DFT results

compound; space group; case; method; net spin moment [Bohr magnetons per atom]
FeCoNi intermetallic; I4mm; (110) slab, film thickness 5.2 Å; GGA-PBEsol; 1.74